r2SCAN+rVV10 run on Cl2F2Os [Cmmm, orthorhombic] finished: electron density of states mass = 4.7 m_e, effective density of conduction states at 300 K = 2.6e+20 per cm³, distance to the next conduction band of its spin = 0.12 eV, hole mass = 1.4 m_e, hole density of states mass = 5.9 m_e, effective density of valence states at 300 K = 3.6e+20 per cm³
DFT-r2SCAN run on CsF7Rb2Sn2 [C2/m, monoclinic] finished: electron density of states mass = 0.78 m_e, effective density of conduction states at 300 K = 1.7e+19 per cm³, distance to the next conduction band = 1.36 eV, hole mass = 1.5 m_e, hole density of states mass = 1.5 m_e, effective density of valence states at 300 K = 4.5e+19 per cm³
r2SCAN+rVV10 run on RbTe2Y [P63/mmc, hexagonal] finished: electron density of states mass = 1.3 m_e, effective density of conduction states at 300 K = 3.9e+19 per cm³, distance to the next conduction band = 0.17 eV, hole mass = 0.64 m_e, hole density of states mass = 1.9 m_e, effective density of valence states at 300 K = 6.7e+19 per cm³
DFT-r2SCAN run on AcN4PZn2 [I-42m, tetragonal] finished: electron density of states mass = 0.28 m_e, effective density of conduction states at 300 K = 3.6e+18 per cm³, distance to the next conduction band = 2.16 eV, hole mass = 0.82 m_e, hole density of states mass = 1.5 m_e, effective density of valence states at 300 K = 4.6e+19 per cm³
r2SCAN+rVV10 run on Cl8Cu2TcTl [P-1, triclinic] finished: electron density of states mass = 4.9 m_e, effective density of conduction states at 300 K = 2.7e+20 per cm³, distance to the next conduction band of its spin = 0.72 eV, hole mass = 6.6 m_e, hole density of states mass = 6.8 m_e, effective density of valence states at 300 K = 4.4e+20 per cm³
r2SCAN+rVV10 run on glycine silver nitrate [P21, monoclinic] finished: electron density of states mass = 2.4 m_e, effective density of conduction states at 300 K = 9.4e+19 per cm³, distance to the next conduction band = 0.00 eV, hole mass = 3.2 m_e, hole density of states mass = 6.0 m_e, effective density of valence states at 300 K = 3.7e+20 per cm³
r2SCAN+rVV10 run on (H3O)2ZrF6 [C2/c] finished: electron density of states mass = 29 m_e, effective density of conduction states at 300 K = 3.9e+21 per cm³, distance to the next conduction band = 0.00 eV, hole mass = 19 m_e, hole density of states mass = 25 m_e, effective density of valence states at 300 K = 3.2e+21 per cm³
r2SCAN+U run on KMnO4Rb2 [Imm2, orthorhombic] finished: electron density of states mass = 8.7 m_e, effective density of conduction states at 300 K = 6.5e+20 per cm³, distance to the next conduction band of its spin = 0.12 eV, distance to the conduction bottom of the other spin = 0.27 eV, hole mass = 4.1 m_e, hole density of states mass = 2.5 m_e
r2SCAN+U run on CaCr2O8Y [F222, orthorhombic] finished: electron density of states mass = 2.9 m_e, effective density of conduction states at 300 K = 1.2e+20 per cm³, distance to the next conduction band of its spin = 0.14 eV, distance to the conduction bottom of the other spin = 0.17 eV, hole mass = 6.7 m_e, hole density of states mass = 7.3 m_e
DFT-r2SCAN run on Bi6CaO20P4 [P-1, triclinic] finished: electron density of states mass = 3.9 m_e, effective density of conduction states at 300 K = 2e+20 per cm³, distance to the next conduction band = 0.30 eV, hole mass = 4.6 m_e, hole density of states mass = 8.2 m_e, effective density of valence states at 300 K = 5.9e+20 per cm³
DFT-r2SCAN run on As6Pt4Sr [C2/c, monoclinic] finished: electron density of states mass = 0.55 m_e, effective density of conduction states at 300 K = 1e+19 per cm³, distance to the next conduction band = 0.78 eV, hole mass = 0.45 m_e, hole density of states mass = 0.93 m_e, effective density of valence states at 300 K = 2.3e+19 per cm³
DFT-r2SCAN run on filled skutterudite Fe4NpP12 finished: electron density of states mass = 13 m_e, effective density of conduction states at 300 K = 1.2e+21 per cm³, distance to the next conduction band of its spin = 0.00 eV, distance to the conduction bottom of the other spin = 0.65 eV, hole mass = 0.49 m_e, hole density of states mass = 0.30 m_e
r2SCAN+rVV10 run on Mo2SeS3 [P3m1] finished: electron density of states mass = 2.0 m_e, effective density of conduction states at 300 K = 7.3e+19 per cm³, distance to the next conduction band = 0.45 eV, hole mass = 0.86 m_e, hole density of states mass = 0.85 m_e, effective density of valence states at 300 K = 2e+19 per cm³
r2SCAN+rVV10 run on CsI2K [R-3m, rhombohedral] finished: electron density of states mass = 0.35 m_e, effective density of conduction states at 300 K = 5.1e+18 per cm³, distance to the next conduction band = 1.37 eV, hole mass = 2.5 m_e, hole density of states mass = 3.9 m_e, effective density of valence states at 300 K = 1.9e+20 per cm³
DFT-r2SCAN run on Cu3O16P4Sb [Pm, monoclinic] finished: electron density of states mass = 5.0 m_e, effective density of conduction states at 300 K = 2.8e+20 per cm³, distance to the next conduction band of its spin = 0.56 eV, hole mass = 4.5 m_e, hole density of states mass = 6.0 m_e, effective density of valence states at 300 K = 3.7e+20 per cm³
r2SCAN+rVV10 run on S6Sb3Sc [P21/m, monoclinic] finished: electron density of states mass = 1.1 m_e, effective density of conduction states at 300 K = 3e+19 per cm³, distance to the next conduction band = 0.34 eV, hole mass = 0.98 m_e, hole density of states mass = 1.5 m_e, effective density of valence states at 300 K = 4.5e+19 per cm³
r2SCAN+rVV10 run on As6Pa2Rb3U [C2/m, monoclinic] finished: electron density of states mass = 12 m_e, effective density of conduction states at 300 K = 1e+21 per cm³, distance to the next conduction band of its spin = 0.00 eV, distance to the conduction bottom of the other spin = 0.42 eV, hole mass = 2.1 m_e, hole density of states mass = 4.3 m_e
r2SCAN+rVV10 run on Ag2Cl6InK [R3, rhombohedral] finished: electron density of states mass = 0.43 m_e, effective density of conduction states at 300 K = 7.2e+18 per cm³, distance to the next conduction band = 1.74 eV, hole mass = 2.4 m_e, hole density of states mass = 9.7 m_e, effective density of valence states at 300 K = 7.6e+20 per cm³
r2SCAN+rVV10 run on Cl8Na2ReTl [P2/m, monoclinic] finished: electron density of states mass = 1.8 m_e, effective density of conduction states at 300 K = 6.1e+19 per cm³, distance to the next conduction band of its spin = 0.53 eV, hole mass = 0.29 m_e, hole density of states mass = 1.1 m_e, effective density of valence states at 300 K = 3.1e+19 per cm³
DFT-r2SCAN run on AgO8PuS2 [C2/m, monoclinic] finished: electron density of states mass = 14 m_e, effective density of conduction states at 300 K = 1.3e+21 per cm³, distance to the next conduction band of its spin = 0.01 eV, distance to the conduction bottom of the other spin = 1.56 eV, hole density of states mass = 32 m_e, effective density of valence states at 300 K = 4.6e+21 per cm³
r2SCAN+rVV10 run on Be2Cl8RbSc [R-3, rhombohedral] finished: electron density of states mass = 14 m_e, effective density of conduction states at 300 K = 1.4e+21 per cm³, distance to the next conduction band = 0.00 eV, hole mass = 5.9 m_e, hole density of states mass = 9.9 m_e, effective density of valence states at 300 K = 7.8e+20 per cm³
DFT-r2SCAN run on ClCrInO4 [C2/m, monoclinic] finished: electron density of states mass = 4.1 m_e, effective density of conduction states at 300 K = 2.1e+20 per cm³, distance to the next conduction band = 0.34 eV, hole mass = 3.5 m_e, hole density of states mass = 4.7 m_e, effective density of valence states at 300 K = 2.6e+20 per cm³
DFT-r2SCAN run on FePS [P21/c, monoclinic] finished: electron density of states mass = 2.3 m_e, effective density of conduction states at 300 K = 8.5e+19 per cm³, distance to the next conduction band = 0.41 eV, hole mass = 1.9 m_e, hole density of states mass = 4.7 m_e, effective density of valence states at 300 K = 2.6e+20 per cm³
r2SCAN+U run on Ba2CeMoO6 [I4/m, tetragonal] finished: electron density of states mass = 14 m_e, effective density of conduction states at 300 K = 1.3e+21 per cm³, distance to the next conduction band of its spin = 0.00 eV, hole mass = 10 m_e, hole density of states mass = 13 m_e, effective density of valence states at 300 K = 1.2e+21 per cm³
DFT-r2SCAN run on Cu2FeInS4 [I-42m] finished: electron density of states mass = 3.8 m_e, effective density of conduction states at 300 K = 1.8e+20 per cm³, distance to the next conduction band of its spin = 0.01 eV, hole mass = 1.6 m_e, hole density of states mass = 2.4 m_e, effective density of valence states at 300 K = 9.1e+19 per cm³
DFT-r2SCAN run on niobium pentoxide [C2, monoclinic] finished: electron density of states mass = 2.0 m_e, effective density of conduction states at 300 K = 7.3e+19 per cm³, distance to the next conduction band = 0.89 eV, hole mass = 1.2 m_e, hole density of states mass = 1.7 m_e, effective density of valence states at 300 K = 5.6e+19 per cm³
r2SCAN+U run on Ba2O6UZr [C2/m, monoclinic] finished: electron density of states mass = 4.6 m_e, effective density of conduction states at 300 K = 2.5e+20 per cm³, distance to the next conduction band of its spin = 0.00 eV, hole mass = 8.0 m_e, hole density of states mass = 6.8 m_e, effective density of valence states at 300 K = 4.4e+20 per cm³
r2SCAN+rVV10 run on C10H8I2N2Pd [C2/c] finished: electron density of states mass = 5.5 m_e, effective density of conduction states at 300 K = 3.2e+20 per cm³, distance to the next conduction band = 0.02 eV, hole mass = 4.1 m_e, hole density of states mass = 6.8 m_e, effective density of valence states at 300 K = 4.5e+20 per cm³
r2SCAN+rVV10 run on Bi3Cl7Te [P3m1, trigonal] finished: electron density of states mass = 0.71 m_e, effective density of conduction states at 300 K = 1.5e+19 per cm³, distance to the next conduction band = 0.39 eV, hole mass = 3.9 m_e, hole density of states mass = 5.4 m_e, effective density of valence states at 300 K = 3.2e+20 per cm³
r2SCAN+rVV10 run on CaP4Sr2 [Fdd2, orthorhombic] finished: electron density of states mass = 0.80 m_e, effective density of conduction states at 300 K = 1.8e+19 per cm³, distance to the next conduction band = 0.00 eV, hole mass = 1.7 m_e, hole density of states mass = 3.7 m_e, effective density of valence states at 300 K = 1.8e+20 per cm³
r2SCAN+U run on FeIn3Na4O8 [R-3m, rhombohedral] finished: electron density of states mass = 0.65 m_e, effective density of conduction states at 300 K = 1.3e+19 per cm³, distance to the next conduction band of its spin = 0.15 eV, hole mass = 2.8 m_e, hole density of states mass = 5.3 m_e, effective density of valence states at 300 K = 3e+20 per cm³
DFT-r2SCAN run on Rh2O3 [Pbcn] finished: electron density of states mass = 2.5 m_e, effective density of conduction states at 300 K = 1e+20 per cm³, distance to the next conduction band = 0.00 eV, hole mass = 3.1 m_e, hole density of states mass = 4.3 m_e, effective density of valence states at 300 K = 2.2e+20 per cm³